Calculated properties

r2SCAN+rVV10 predicts that the reaction Ge2H6(g) → Ge2H5* + H* (dissociative adsorption) at the two atoms of the upper terrace's last dimer (bare Si and bare Si) on clean Si(001)-2×1 with rebonded SB steps (4.73 nm² cell) (remark: the steps were kept buckled, though a level form with spins is lower in some methods) has a Ge-Si distance at the transition state (a bond that the reaction forms) of 3.03 Å, a H-Si distance at the transition state (a bond that the reaction forms) of 1.59 Å, a Ge-H distance at the transition state (a bond that the reaction breaks) of 1.82 Å and a lower bound on the transition state's imaginary frequency of 136 cm-1.